Simulation summary

| Formula | Space group | Functional | EFG tensor eigenvalue V$_{zz}$ for Al [×10²¹ V/m²] | Asymmetry parameter of the electric field gradient at Al | Absolute value of eQV_zz/h at the aluminum nucleus [MHz] | Highest Al NQR frequency [MHz] | EFG tensor eigenvalue V$_{zz}$ for Si [×10²¹ V/m²] | Asymmetry parameter of the electric field gradient at Si |
|---|---|---|---|---|---|---|---|---|
| Y3CrAl3Si2 | P-62m | r2SCAN | -2.40 | 0.43 | 8.52 | 2.47 | -2.88 | 0.04 |